According to RPBE on r2SCAN geometries, Cr in solid solution in Re (space group P63/mmc) (remark: the same calculation in r2SCAN missed its lab check on differences between solutes) has an equilibrium E_a for diffusion via vacancies, from the ground-state site of 4.44 eV.
According to PBEsol on r2SCAN geometries, Ni in solid solution in Ag (space group Fm-3m) (remark: the same calculation in r2SCAN missed its lab check on differences between solutes) has an equilibrium E_a for diffusion via vacancies, from the ground-state site of 2.00 eV.